Ge2P3N (P21) by SCAN+rVV10 => DOS near E_F (about ±0.4 eV) 0.141 states/eV per atom
Mg2CdTi3Ru3Ir3 (Imm2) by LAK => DOS near E_F (about ±0.4 eV) 0.650 states/eV per atom
PdTeSe (P21/c), uniaxially strained by +1.6% along [010], zero transverse strain by rVV10 => DOS near E_F (about ±0.4 eV) 0.596 states/eV per atom, strain energy per atom 2.012 meV atom⁻¹, uniaxial stress σ (positive in tension) 1.580 GPa
ordered BaMg0.5Cd1.5Ge2 (C222) by HISS => DOS near E_F (about ±0.4 eV) 0.204 states/eV per atom, enthalpy of mixing ΔH_mix from the I4/mmm end members BaMg2Ge2 and BaCd2Ge2 -6.829 meV atom⁻¹
L10 MnPd (P4/mmm), -0.5% (001) biaxial strain by DFT (LDA) => DOS near E_F (about ±0.4 eV) 0.527 states/eV per atom, maximum spin magnetic moment on a single atom 3.580 Bohr magnetons [lab value: unstrained MnPd (CuAuI type, P4/mmm): ordered moment 4.4 μB (for Mn, 298 K, neutron diffraction)]
HfNiSi4 (C2/m) by HSEsol+SOC => DOS near E_F (about ±0.4 eV) 0.268 states/eV per atom
FeCo5Al3Si3 (Imm2) by TM => DOS near E_F (about ±0.4 eV) 0.365 states/eV per atom, spin polarisation in the vicinity of the Fermi level 52.03 %, maximum spin magnetic moment on a single atom 0.679 Bohr magnetons
FeSnSi (I4/mmm) by hybrid DFT (HSE06) => DOS near E_F (about ±0.4 eV) 0.220 states/eV per atom, spin polarisation in the vicinity of the Fermi level 44.15 %, maximum spin magnetic moment on a single atom 2.459 Bohr magnetons
GeSn10C (P3m1) by DFT (r2SCAN) => DOS near E_F (about ±0.4 eV) 0.161 states/eV per atom
Pd3RhCo6 (Amm2) by DFT (r2SCAN) => DOS near E_F (about ±0.4 eV) 0.886 states/eV per atom, spin polarisation in the vicinity of the Fermi level -64.30 %, maximum spin magnetic moment on a single atom 2.052 Bohr magnetons
ZrTiVO (Immm) by DFT (r2SCAN) => DOS near E_F (about ±0.4 eV) 0.733 states/eV per atom, isotropic shear modulus μ (Hill approximation) 72.69 GPa, E_Hill 190.8 GPa, Γ-point frequency of the computational cell's topmost phonon branch 506.8 cm^-1, enthalpy of mixing ΔH_mix from the Cmmm end members ZrTi2O and ZrV2O 5.678 meV atom⁻¹, ν_VRH 0.313
Sr3Ag2Sn2P4 (P-3m1), on the lattice of Sr3Ag2Zn2P4 by DFT-PBEsol => DOS near E_F (about ±0.4 eV) 0.200 states/eV per atom